Calculated properties

| Crystal | Symmetry | System | Functional | Remark | Result |
|---|---|---|---|---|---|
| Y2GaAl4Si | Amm2 | - | r2SCAN+SOC | - | mean density of states in a window of roughly ±0.2 eV centred on EF 0.221 states/eV per atom |
| SrLaCuS3 | Cmcm | +1.6% uniaxial strain along [010], other dimensions held | PBEsol | - | strain energy Es 1.082 meV atom⁻¹; σ (uniaxial, tension positive) 1.076 GPa |
| Mg3Y2Co2 | C2/m | - | r2SCAN | - | minimum first-shell coordination distance d_min of Y 2.893 Å; longest Y–X distance (X = first-shell neighbor) 3.656 Å |
| Rb3TeO3F3 | R3 | on the lattice of Cs3TeO3F3 | HSE06 | - | theoretical E_gap 4.24 eV |
| Hf3NbCu4 | P4/mmm, No. 123 | - | r2SCAN | doubtful | magnetic moment 0.20 μB per atom |
| In4Al3Sb7 | R3m, No. 160 | ordered, space group R3m, 14% unlike pairs | HSE06 | - | theoretical E_gap 0.88 eV |
| LaF3 (lanthanum(III) fluoride) | P63/mmc, No. 194 | +2% axial strain in the [0001] direction | PBEsol | - | average lateral strain -0.399 % |
| CoPt4Ni3 | I4/mmm, No. 139 | - | TPSS | - | mean density of states in a window of roughly ±0.2 eV centred on EF 1.212 states/eV per atom; DOS spin polarization near EF -60.65 %; maximum site-projected spin moment 1.944 Bohr magnetons |
| LiZnBN2 | I-4m2 | - | HSE06 | - | Debye characteristic temperature from elastic data 462.7 K |
| Ca2GaTe4 | P21/m | on the lattice of Ba2GaTe4 | HSE06 | - | mean density of states in a window of roughly ±0.4 eV centred on EF 0.053 states/eV per atom |
| Li4HF3 | Pm-3m, No. 221 | - | r2SCAN | - | volume per atom 7.9 Å³ per atom |
| V2InO6 | C2/m, No. 12 | +2.25% (001) biaxial strain, out-of-plane dimension fixed | r2SCAN | - | mean density of states in a window of roughly ±0.2 eV centred on EF 0.269 states/eV per atom; DOS spin polarization near EF 100 %; maximum site-projected spin moment 0.554 Bohr magnetons; strain energy Es 13.38 meV atom⁻¹; average in-plane stress (tensile positive) 8.262 GPa |